bond scission of adsorbed CH3C(O)NCH2 that gives CH3C(O)NCH* and H* on copper (111)
functional: harmonic transition-state theory on optB88-vdW//rev-vdW-DF2
remark: the same calculation in rev-vdW-DF2 missed its lab check on barriers
log10 of the forward rate constant in s⁻¹ (200 °C): 0.3
log10 of the forward rate constant in s⁻¹ (300 °C): 2.6
log10 of the forward rate constant in s⁻¹ (400 °C): 4.2
log10 of the backward rate constant in s⁻¹ (300 °C, per site at unit coverages): 8.5
log10 of the reaction probability per collision from the gas (300 °C): -4.9

bond scission of adsorbed NH2 that gives NH* and H* on molybdenum (111)
functional: harmonic transition-state theory on rev-vdW-DF2
remark: this method missed its lab check on barriers
log10 of the forward rate constant in s⁻¹ (200 °C): 4.3
log10 of the forward rate constant in s⁻¹ (300 °C): 5.8
log10 of the forward rate constant in s⁻¹ (400 °C): 6.8
log10 of the backward rate constant in s⁻¹ (300 °C, per site at unit coverages): 2.2

reaction Ru(C6H6)(chd)* → Ru(chd)* + C6H6* on Ru(0001) precovered with 7.5 H per nm², 1.59 nm² cell, chd: 1,3-cyclohexadiene
functional: harmonic transition-state theory on optB88-vdW//rev-vdW-DF2
remark: the same calculation in rev-vdW-DF2 missed its lab check on clean surfaces' barriers; the path may rise further; only an estimate, as no saddle converged; may be too fast, as any rise to the separated fragments isn't counted
log10 of the forward rate constant in s⁻¹ (200 °C): 3.2
log10 of the forward rate constant in s⁻¹ (300 °C): 4.8
log10 of the forward rate constant in s⁻¹ (400 °C): 5.9

the reaction CH2* → CH* + H* on Si-terminated C54-TiSi2(111)
functional: harmonic transition-state theory on optB88-vdW//rev-vdW-DF2
remark: the same calculation in rev-vdW-DF2 missed its lab check on barriers
log10 of the forward rate constant in s⁻¹ (200 °C): 7.0
log10 of the forward rate constant in s⁻¹ (300 °C): 8.1
log10 of the forward rate constant in s⁻¹ (400 °C): 8.9
log10 of the backward rate constant in s⁻¹ (300 °C, per site at unit coverages): 7.0

reaction Ru(acac)2(CO)2* → Ru(CH3C(O)CC(CH3)O)(acac)(CO)2* + H* on Al-terminated RuAl(100) precovered with 1.9 acac per nm², 1.61 nm² cell, acac: acetylacetonate
functional: harmonic transition-state theory on rev-vdW-DF2
remark: this method missed its lab check on clean surfaces' barriers; the barrier may be too high, as the path starts above the reactants' lowest state; may be too fast, as any rise to the separated fragments isn't counted
log10 of the forward rate constant in s⁻¹ (200 °C): 4.3
log10 of the forward rate constant in s⁻¹ (300 °C): 5.6
log10 of the forward rate constant in s⁻¹ (400 °C): 6.6

the reaction AlH(N(CH3)2)2* → Al(N(CH3)2)2* + H* on Al/Sc-terminated Al3Sc(111)
functional: harmonic transition-state theory on optB88-vdW//rev-vdW-DF2
remark: the same calculation in rev-vdW-DF2 missed its lab check on barriers
log10 of the forward rate constant in s⁻¹ (200 °C): 9.7
log10 of the forward rate constant in s⁻¹ (300 °C): 10.4
log10 of the forward rate constant in s⁻¹ (400 °C): 10.9
log10 of the backward rate constant in s⁻¹ (300 °C, per site at unit coverages): 9.1
log10 of the reaction probability per collision from the gas (300 °C): 0.0

the reaction SiHCl2* → SiCl2* + H* on Ni(111)
functional: harmonic transition-state theory on r²SCAN+rVV10//rev-vdW-DF2
remark: the same calculation in rev-vdW-DF2 missed its lab check on barriers; the saddle is mainly another motion than the bond's breaking
log10 of the forward rate constant in s⁻¹ (200 °C): 11.0
log10 of the forward rate constant in s⁻¹ (300 °C): 11.3
log10 of the forward rate constant in s⁻¹ (400 °C): 11.5
log10 of the backward rate constant in s⁻¹ (300 °C, per site at unit coverages): 6.4

reaction Rh(acac)3* → Rh(CH3C(O)CHC(CH2)O)(acac)2* + H* on Rh(111) precovered with 15.9 Si per nm², 1.57 nm² cell, acac: acetylacetonate
functional: harmonic transition-state theory on r²SCAN+rVV10//rev-vdW-DF2
remark: the same calculation in rev-vdW-DF2 missed its lab check on clean surfaces' barriers; the slab's lower magnetic state isn't used
log10 of the forward rate constant in s⁻¹ (200 °C): -4.0
log10 of the forward rate constant in s⁻¹ (300 °C): -1.3
log10 of the forward rate constant in s⁻¹ (400 °C): 0.6
log10 of the backward rate constant in s⁻¹ (300 °C, per site at unit coverages): -21.0
log10 of the reaction probability per collision from the gas (300 °C): -14.4

*CH3N(CH2)CH2CHN(CH3)CH3 → *CH3N(CH2)CH2CHN(CH2)CH3 + *H on the Co/Si-terminated CoSi(100) facet
functional: harmonic transition-state theory on rev-vdW-DF2
remark: this method missed its lab check on barriers
log10 of the forward rate constant in s⁻¹ (200 °C): 6.6
log10 of the forward rate constant in s⁻¹ (300 °C): 7.8
log10 of the forward rate constant in s⁻¹ (400 °C): 8.7
log10 of the backward rate constant in s⁻¹ (300 °C, per site at unit coverages): 10.2

CCCC(ads) → 2 C2(ads) on Al3Ti(110) with Al termination
functional: harmonic transition-state theory on r²SCAN+rVV10//rev-vdW-DF2
remark: the same calculation in rev-vdW-DF2 missed its lab check on barriers
log10 of the forward rate constant in s⁻¹ (200 °C): 4.8
log10 of the forward rate constant in s⁻¹ (300 °C): 6.4
log10 of the forward rate constant in s⁻¹ (400 °C): 7.5
log10 of the backward rate constant in s⁻¹ (300 °C, per site at unit coverages): 6.7

dissociation of adsorbed SiH2Br into SiHBr* and H* on Si-terminated NbSi2(10-12)
functional: harmonic transition-state theory on optB88-vdW//rev-vdW-DF2
remark: the same calculation in rev-vdW-DF2 missed its lab check on barriers; further bonds break past the saddle
log10 of the forward rate constant in s⁻¹ (200 °C): 13.0
log10 of the forward rate constant in s⁻¹ (300 °C): 13.1
log10 of the forward rate constant in s⁻¹ (400 °C): 13.1
log10 of the backward rate constant in s⁻¹ (300 °C, per site at unit coverages): 9.5

the reaction NH2NH* → NH2* + NH* on Ir(111)
functional: harmonic transition-state theory on rev-vdW-DF2
remark: this method missed its lab check on barriers
log10 of the forward rate constant in s⁻¹ (200 °C): 7.7
log10 of the forward rate constant in s⁻¹ (300 °C): 8.8
log10 of the forward rate constant in s⁻¹ (400 °C): 9.5
log10 of the backward rate constant in s⁻¹ (300 °C, per site at unit coverages): -1.3

the reaction Ti(NH)Cl3* → TiCl3* + NH* on N/Ti-terminated TiN(100)
functional: harmonic transition-state theory on optB88-vdW//rev-vdW-DF2
remark: the same calculation in rev-vdW-DF2 missed its lab check on barriers
log10 of the forward rate constant in s⁻¹ (200 °C): -13.5
log10 of the forward rate constant in s⁻¹ (300 °C): -8.9
log10 of the forward rate constant in s⁻¹ (400 °C): -5.6
log10 of the backward rate constant in s⁻¹ (300 °C, per site at unit coverages): 6.8

the reaction CH2C* → CH2* + C* on Al/Rh-terminated RhAl(110)
functional: harmonic transition-state theory on optB88-vdW//rev-vdW-DF2
remark: the same calculation in rev-vdW-DF2 missed its lab check on barriers
log10 of the forward rate constant in s⁻¹ (200 °C): -10.1
log10 of the forward rate constant in s⁻¹ (300 °C): -6.1
log10 of the forward rate constant in s⁻¹ (400 °C): -3.2
log10 of the backward rate constant in s⁻¹ (300 °C, per site at unit coverages): 6.3

RhH(PF3)4_ads + H_ads → Rh(PF3)4_ads + H2_ads over MnP-type RhSi(011) with Si termination (cell axes b < a < c)
functional: harmonic transition-state theory on rev-vdW-DF2
remark: this method missed its lab check on barriers
log10 of the forward rate constant in s⁻¹ (200 °C, per site at unit coverages): 6.8
log10 of the forward rate constant in s⁻¹ (300 °C, per site at unit coverages): 7.7
log10 of the forward rate constant in s⁻¹ (400 °C, per site at unit coverages): 8.3
log10 of the backward rate constant in s⁻¹ (300 °C, per site at unit coverages): 2.7

*CH2NH → *CH2N + *H on the Al/Co-terminated CoAl(110) facet
functional: harmonic transition-state theory on r²SCAN+rVV10//rev-vdW-DF2
remark: the same calculation in rev-vdW-DF2 missed its lab check on barriers; the slab's lower magnetic state isn't used
log10 of the forward rate constant in s⁻¹ (200 °C): 6.3
log10 of the forward rate constant in s⁻¹ (300 °C): 7.6
log10 of the forward rate constant in s⁻¹ (400 °C): 8.5
log10 of the backward rate constant in s⁻¹ (300 °C, per site at unit coverages): 1.5
log10 of the reaction probability per collision from the gas (300 °C): 0.0

dissociation of adsorbed CH3C(CH2)(CH3)N into CH3C(CH2)CH3* and N* on Si-terminated TaSi2(10-12)
functional: harmonic transition-state theory on rev-vdW-DF2
remark: this method missed its lab check on barriers; the surface itself rearranges; the barrier may be far too high, as the path may not begin at the reactant's lowest pose
log10 of the forward rate constant in s⁻¹ (200 °C): 6.0
log10 of the forward rate constant in s⁻¹ (300 °C): 7.4
log10 of the forward rate constant in s⁻¹ (400 °C): 8.4
log10 of the backward rate constant in s⁻¹ (300 °C, per site at unit coverages): 8.7

loss of Cl from Al(CH3CH(CH2)CH3)2Cl* to form Al(CH3CH(CH2)CH3)2* + Cl* on the IrAl(110) facet with a mixed aluminum–iridium top layer
functional: harmonic transition-state theory on rev-vdW-DF2
remark: this method missed its lab check on barriers; an adsorbate has partly split; the saddle has no imaginary mode on a rigid slab; the saddle is mainly another motion than the bond's breaking
log10 of the forward rate constant in s⁻¹ (200 °C): 10.5
log10 of the forward rate constant in s⁻¹ (300 °C): 10.8
log10 of the forward rate constant in s⁻¹ (400 °C): 11.0

reaction Al(CH3)2(Cp)* → Al(CH3)2* + (Cp)* on Al-terminated θ-CuAl2(001)
functional: harmonic transition-state theory on RPBE//rev-vdW-DF2
remark: DFT didn't follow the whole path; the reactant is unbound in this method, so this means little
log10 of the forward rate constant in s⁻¹ (200 °C): 13.0
log10 of the forward rate constant in s⁻¹ (300 °C): 13.0
log10 of the forward rate constant in s⁻¹ (400 °C): 13.0

elementary step CH3OH* + * → CH3* + OH* on Al-terminated Al3Ta(110)
functional: harmonic transition-state theory on optB88-vdW//rev-vdW-DF2
remark: the same calculation in rev-vdW-DF2 missed its lab check on barriers; a structure isn't fully relaxed; the program warned about an electronic state
log10 of the forward rate constant in s⁻¹ (200 °C): 6.3
log10 of the forward rate constant in s⁻¹ (300 °C): 7.6
log10 of the forward rate constant in s⁻¹ (400 °C): 8.6
log10 of the backward rate constant in s⁻¹ (300 °C, per site at unit coverages): -8.2
log10 of the reaction probability per collision from the gas (300 °C): -2.3

CH3Cl* → CH3* + Cl* on Si-terminated TiSi(210) (b < c < a)
functional: harmonic transition-state theory on rev-vdW-DF2
remark: this method missed its lab check on barriers
log10 of the forward rate constant in s⁻¹ (200 °C): 3.1
log10 of the forward rate constant in s⁻¹ (300 °C): 4.8
log10 of the forward rate constant in s⁻¹ (400 °C): 6.0
log10 of the backward rate constant in s⁻¹ (300 °C, per site at unit coverages): -5.2
log10 of the reaction probability per collision from the gas (300 °C): -4.5

dissociation of adsorbed CH3CH into CH2CH* and H* on Si-terminated t-WSi2(112) (tetragonal)
functional: harmonic transition-state theory on RPBE//rev-vdW-DF2
remark: the surface itself rearranges
log10 of the forward rate constant in s⁻¹ (200 °C): 1.7
log10 of the forward rate constant in s⁻¹ (300 °C): 3.6
log10 of the forward rate constant in s⁻¹ (400 °C): 5.0

surface step MoCl5* + Si* ⟶ MoCl4* + SiCl* on tetragonal MoSi2(112) terminated by Si
functional: harmonic transition-state theory on RPBE//rev-vdW-DF2
remark: the surface itself rearranges; a lower path, on which other bonds change too, may exist; further bonds break past the saddle
log10 of the forward rate constant in s⁻¹ (200 °C, per site at unit coverages): 5.4
log10 of the forward rate constant in s⁻¹ (300 °C, per site at unit coverages): 6.8
log10 of the forward rate constant in s⁻¹ (400 °C, per site at unit coverages): 7.7
log10 of the backward rate constant in s⁻¹ (300 °C, per site at unit coverages): 5.1

SiCl(a) → Cl(a) + Si(a) on the NiSi2(111) surface terminated by Si
functional: harmonic transition-state theory on rev-vdW-DF2
remark: this method missed its lab check on barriers; the barrier may be too low, as DFT didn't follow the whole path
log10 of the forward rate constant in s⁻¹ (200 °C): 9.0
log10 of the forward rate constant in s⁻¹ (300 °C): 9.6
log10 of the forward rate constant in s⁻¹ (400 °C): 10.1
log10 of the backward rate constant in s⁻¹ (300 °C, per site at unit coverages): 5.1

WO(OH)Cl2* → WOCl2* + OH* on W(110)
functional: harmonic transition-state theory on optB88-vdW//rev-vdW-DF2
remark: the same calculation in rev-vdW-DF2 missed its lab check on barriers; further bonds break past the saddle
log10 of the forward rate constant in s⁻¹ (200 °C): 4.5
log10 of the forward rate constant in s⁻¹ (300 °C): 5.8
log10 of the forward rate constant in s⁻¹ (400 °C): 6.8
log10 of the backward rate constant in s⁻¹ (300 °C, per site at unit coverages): 5.5

surface reaction SiHN(CH3)2* → SiN(CH3)2* + H* on the Si-terminated PtSi(011) surface (axes b < a < c)
functional: harmonic transition-state theory on RPBE//rev-vdW-DF2
log10 of the forward rate constant in s⁻¹ (200 °C): 7.5
log10 of the forward rate constant in s⁻¹ (300 °C): 8.5
log10 of the forward rate constant in s⁻¹ (400 °C): 9.2
log10 of the backward rate constant in s⁻¹ (300 °C, per site at unit coverages): 6.5

MoO(OH)Cl_ads → MoOCl_ads + OH_ads on Mo2N(001) (β phase, Mo/N surface termination)
functional: harmonic transition-state theory on r²SCAN+rVV10//rev-vdW-DF2
remark: the same calculation in rev-vdW-DF2 missed its lab check on barriers
log10 of the forward rate constant in s⁻¹ (200 °C): 5.8
log10 of the forward rate constant in s⁻¹ (300 °C): 7.0
log10 of the forward rate constant in s⁻¹ (400 °C): 7.9
log10 of the backward rate constant in s⁻¹ (300 °C, per site at unit coverages): 9.4

dissociation of adsorbed SiH2Cl into adsorbed SiHCl and adsorbed H on the Ru/Si-terminated (110) surface of CsCl-type RuSi
functional: harmonic transition-state theory on rev-vdW-DF2
remark: this method missed its lab check on barriers
log10 of the forward rate constant in s⁻¹ (200 °C): 8.7
log10 of the forward rate constant in s⁻¹ (300 °C): 9.6
log10 of the forward rate constant in s⁻¹ (400 °C): 10.2
log10 of the backward rate constant in s⁻¹ (300 °C, per site at unit coverages): 10.7

NHN(a) → NH(a) + N(a) step on an ε-TaN(10-11) slab terminated by N
functional: harmonic transition-state theory on RPBE//rev-vdW-DF2
log10 of the forward rate constant in s⁻¹ (200 °C): 5.2
log10 of the forward rate constant in s⁻¹ (300 °C): 6.6
log10 of the forward rate constant in s⁻¹ (400 °C): 7.6
log10 of the backward rate constant in s⁻¹ (300 °C, per site at unit coverages): -10.4